{"compound": "Bi4Sb3AsSe6Te6", "space_group": "#6", "method": "PBE+D3(BJ)", "mean distance from Sb to its 6 nearest neighbours [Å]": 2.990, "mean distance from As to its 6 nearest neighbours [Å]": 2.885}
{"compound": "GeScSbSe2Te2", "space_group": "#22", "method": "DFT (PBE)", "mean distance from Sb to its 6 nearest neighbours [Å]": 2.944}
{"compound": "BiScSb2Se2Te4", "space_group": "#6", "method": "DFT (PBE)", "mean distance from Sb to its 6 nearest neighbours [Å]": 3.056, "mean distance from Sc to its 6 nearest neighbours [Å]": 2.910}
{"compound": "Cs2NbSbW2O12", "space_group": "#12", "method": "DFT (PBEsol)", "mean distance from Sb to its 6 nearest neighbours [Å]": 1.981, "mean distance from Nb to its 6 nearest neighbours [Å]": 1.971}
{"compound": "GaSb3SeTe5", "space_group": "#6", "method": "DFT (PBE)", "mean distance from Sb to its 6 nearest neighbours [Å]": 3.053}
{"compound": "Li8SbAsV2O12", "space_group": "#5", "method": "DFT (PBE)", "remark": "not the ground state", "mean distance from Sb to its 6 nearest neighbours [Å]": 2.028, "mean distance from As to its 6 nearest neighbours [Å]": 1.916}
{"compound": "Ge2BiSbTe5", "space_group": "#8", "method": "DFT (PBEsol)", "mean distance from Sb to its 6 nearest neighbours [Å]": 3.051, "mean distance from Bi to its 6 nearest neighbours [Å]": 3.095}
{"compound": "Ge4Bi3SbTe10", "space_group": "#6", "method": "DFT (r2SCAN)", "remark": "doubtful: the k-mesh, or the interpolation on it, may be too coarse", "mean distance from Sb to its 6 nearest neighbours [Å]": 3.101, "mean distance from Bi to its 6 nearest neighbours [Å]": 3.160}